Computed values

Q: What does PET-OMat-S (machine-learned potential) give for neutral Se_W (site 1 of 2) in trigonal W2Ta2S3Se5 (P3m1, trigonal) (relative to the pure elements, supercell of 48 atoms) (remark: doubtful: it includes the strain energy of another functional's geometry)?
A: The E_form is 4.67 eV.

Q: What does DFT-PBEsol give for neutral V_W (next to 8 W) in tetragonal Mo2W5Nb (I4/mmm, tetragonal) (relative to the pure elements, supercell of 32 atoms) (remark: doubtful)?
A: The E_form is 4.21 eV.

Q: What does DFT-PBEsol give for neutral Li_i in tetragonal GaIn2P2As (I-4m2, tetragonal) (relative to the pure elements, supercell of 30 atoms)?
A: The E_form is 0.01 eV.

Task: estimate the hybrid DFT (HSE06) result for a neutral Si-on-Co antisite in CoPdSi4 (R-3m) (24-atom cell, from the pure elements) (remark: doubtful: it includes the strain energy of another functional's geometry).
Answer: E_form 3.56 eV

Task: estimate the DFT (r2SCAN) result for neutral V_Cu in monoclinic Cu4Sc3Si4 (C2/m, monoclinic) (relative to the pure elements, supercell of 33 atoms).
Answer: E_form 1.44 eV

Q: What does DFT-PBEsol give for neutral N_i in trigonal FeHf6Ge2 (P31m, trigonal) (relative to the pure elements, supercell of 27 atoms)?
A: The E_form is -2.60 eV.

Task: estimate the PET-MAD-S 1.6 (machine-learned potential) result for neutral Se_i in monoclinic In2CuAgSe2Te2 (C2, monoclinic) (relative to the pure elements, supercell of 32 atoms).
Answer: E_form 1.15 eV

Task: estimate the PET-OMat-S (machine-learned potential) result for neutral Au_Sc (next to 6 Au, 2 Pt and 6 Sc) in orthorhombic Au3PtSc4 (Pmmm, orthorhombic) (relative to the pure elements, supercell of 32 atoms).
Answer: E_form 0.05 eV

Q: What does DFT-PBEsol give for a neutral Se interstitial in Pb8S5Se3 (P-1) (32-atom cell, from the pure elements)?
A: The E_form is 1.73 eV.

Task: estimate the MS-PBEl result for a neutral Te vacancy (site 2 of 2) in Ge3SSeTe (P1) (36-atom cell, from the pure elements) (remark: doubtful: it includes the strain energy of another functional's geometry).
Answer: E_form 1.60 eV

Q: What does MACE-MPA-0 (machine-learned potential) give for neutral V_O in cubic GaTiSr2O6 (Fm-3m, cubic) (relative to the pure elements, supercell of 30 atoms)?
A: The E_form is -0.28 eV.

Task: estimate the DFT (r2SCAN) result for neutral V_Au in tetragonal Au2YMg (P4/mmm, tetragonal) (relative to the pure elements, supercell of 32 atoms).
Answer: E_form 1.58 eV